DFT results

Crystal & Method & Remark & Relative energy of substitutional F, referenced to the most stable F state there [eV] & Energy of the F interstitial relative to the lowest-energy F configuration there [eV] \\
\hline
F bulk diffusion in Mo (bcc) & RPBE & the same calculation in r2SCAN missed its lab check & 0.00 & 0.51 \\